First-principles data

Calculations on O-substituted AlN (P63mc, N-site dopant fraction 1.39%, dopant density 6.7×10²⁰ cm⁻³) (periodic dopant array, charge state q = 0, cell fixed to the undoped r2SCAN lattice, local symmetry 3m) with DFT-r2SCAN (remark: not checked against measurements) yield a mean nearest-neighbor distance of O of 1.948 Å, a shortest nearest-neighbor distance of O of 1.948 Å, a longest nearest-neighbor distance of O of 1.949 Å, a displacement of O from the lattice site of 0.03 Å and a mean nearest-neighbor distance of the replaced atom in the undoped host of 1.891 Å. With DFT-r2SCAN, we obtain for O-doped BAs (F-43m, 3.12% of As sites substituted, 1.1×10²¹ cm⁻³) (periodic array of neutral dopants, at the undoped r2SCAN lattice, site symmetry mm2) (remark: not checked against measurements; another form is close in energy, and other methods may prefer it) a mean nearest-neighbor distance of O of 2.123 Å, a shortest nearest-neighbor distance of O of 1.449 Å, a longest nearest-neighbor distance of O of 2.796 Å, a displacement of O from the lattice site of 0.66 Å, a magnetic moment per dopant of 1 μB and a mean nearest-neighbor distance of the replaced atom in the undoped host of 2.072 Å.